formula & system & theory & remark & intrinsic-atomic-orbital (IAO) charge of Al (ground state) [e] \\
\hline
Al₂O₃-on-Al₀.₂₅Ga₀.₇₅N heterostructure with (0001) substrate orientation & Al atom (bonded to 3 N at 1.88 to 1.91 Å; 1.9 Å from the defect's centre; 6.0 Å into the Al0.25Ga0.75N from the interface at the Ga face (0001) of Al0.25Ga0.75N) at an N vacancy (charge 0; spin moment 1 μB; 6.1 Å into the Al0.25Ga0.75N from the interface at the N face (000-1) of Al0.25Ga0.75N) in a stack & DFT-HSE06 & one small model of the interface; the glass has partly ordered & 0.92 \\
Hf₀.₅Zr₀.₅O₂ (orthorhombic, (100) orientation) on Al₂O₃ (amorphous) & Al atom (bonded to 6 O at 1.92 to 2.01 Å; 1.0 Å into the amorphous Al2O3 from the interface) in a stack & DFT-HSE06 & one small model of the interface; the alloy is an ordered stand-in & 1.24 \\